rutile-type tantalum dioxide | LAK | near-Fermi-level density of states (DOS, window half-width ≈ 0.2 eV) 0.345 states/eV per atom